- AgCuZnGaSe4 [I-4]: r2SCAN+rVV10, from the optical spectrum plasma energy of the free electrons 2.44 eV
- tetragonal TeSe [P4/nmm]: r2SCAN+rVV10, from the optical spectrum plasma energy of the free electrons 6.46 eV
- tetragonal AlSi2Se6 [I-42d], wavelength: 555, thickness: 200: r2SCAN+rVV10, from the optical spectrum plasma energy of the free electrons 1.05 eV
- CuAl4 [P4/nmm]: r2SCAN, from the optical spectrum plasma energy of the free electrons 6.51 eV
- orthorhombic Mg2LiSbP [Cmcm], wavelength: 1064, thickness: 10: r2SCAN, from the optical spectrum plasma energy of the free electrons 4.12 eV
- cubic Ni7Sr8H24 [Pm-3m], wavelength: 555, thickness: 200: PBEsol, from the optical spectrum plasma energy of the free electrons 3.62 eV
- monoclinic DySr3O4 [C2/m]: r2SCAN+rVV10, from the optical spectrum plasma energy of the free electrons 3.91 eV
- orthorhombic PtNiMgCa6 [Immm]: r2SCAN, from the optical spectrum plasma energy of the free electrons 2.61 eV
- monoclinic TiAl9Cu5S20 [C2/m]: r2SCAN, from the optical spectrum plasma energy of the free electrons 2.10 eV
- rhombohedral SnInS2 [R-3m]: r2SCAN+rVV10, from the optical spectrum plasma energy of the free electrons 4.96 eV
- tetragonal Bi2Sn2MgY2Li [P-4m2]: r2SCAN+rVV10, from the optical spectrum plasma energy of the free electrons 3.70 eV
- tetragonal Ti4MgN5 [I4/m]: r2SCAN, from the optical spectrum plasma energy of the free electrons 5.09 eV